- monoclinic LaNbO₄(010) on zircon-type HfSiO₄(110): r2SCAN+rVV10 with HSE06 band edges VBO (LaNbO₄ − HfSiO₄) 0.842 eV, CBO (LaNbO₄ − HfSiO₄) -1.19 eV
- rhombohedral LaCuO₂(011̄2) on monoclinic Al₂O₃(100): r2SCAN+rVV10 with HSE06 band edges VBO (LaCuO₂ − Al₂O₃) 1.45 eV, CBO (LaCuO₂ − Al₂O₃) -1.38 eV
- tetragonal CuInSe₂(101) on cubic K₂O(110): r2SCAN+rVV10 with HSE06 band edges VBO (CuInSe₂ − K₂O) -0.244 eV, CBO (CuInSe₂ − K₂O) -2.72 eV
- P-6m2 InSe(0001) on R-3m KTbS2(0001): r2SCAN+rVV10 with HSE06 band edges (remark: 4f levels left out) VBO (InSe − KTbS₂) -1.14 eV, CBO (InSe − KTbS₂) -3.17 eV